Computed values

Crystal; Case; Functional; Remark; C_Q (e²qQ/h) of ¹⁷O [MHz]; EFG asymmetry parameter η
amorphous InGaZnO4 of low density (4.75 g/cm³); "O atom (bonded to 1 In, 1 Ga and 1 Zn; 3.00 Å from the defect) at an O vacancy holding two H (charge +2; as one H on metal and a hydroxyl; the missing O was bonded to 1 In and 3 Zn; nearest metals Zn at 1.9 Å, In at 1.9 Å, Zn at 2.0 Å, Zn at 3.1 Å and Zn at 3.2 Å)"; r2SCAN; "such values missed their lab check; a learned potential made the glass"; 4.44; 0.71